Calculated properties

| formula | symmetry | system | theory | result |
|---|---|---|---|---|
| monoclinic K₃VO₃S | P2₁/m, No. 11 | - | r2SCAN | mean Bader basin volume (K) 20.8 Å³; mean Bader basin volume (V) 8.1 Å³; mean Bader basin volume (O) 19.0 Å³; mean Bader basin volume (S) 37.6 Å³ |
| monoclinic Sr₃La₄O₉ (strontium lanthanum oxide) | Cc, No. 9 | - | r2SCAN | volume 16.3 Å³/atom |
| trigonal La₃Bi₂S (lanthanum bismuth sulfide) | P3̄m1, No. 164 | - | r2SCAN+rVV10 | states at Fermi level with spin-orbit coupling 0.40 per eV per atom |
| Sc2Se3 | P21/m | - | r2SCAN+rVV10 | volume 24.3 Å³/atom |
| tetragonal Sr₂SiO₃Cl₂ | I4/m, No. 87 | - | r2SCAN + SOC | r2SCAN gap with the coupling 5.88 eV |
| orthorhombic Mn₂OF₃ | Imma, No. 74 | - | HSE06 | calculated least direct gap 1.37 eV |
| monoclinic Ni₂Sn₂Sb (nickel tin antimonide) | P2₁/m, No. 11 | 119Sn Mössbauer spectrum | r2SCAN | mean isomer shift against CaSnO3 or SnO2 2.16 mm/s |
| monoclinic Tl₂Pb₃ThTe₆ (thallium lead thorium telluride) | C2/m, No. 12 | - | r2SCAN+rVV10 | volume 35.4 Å³/atom |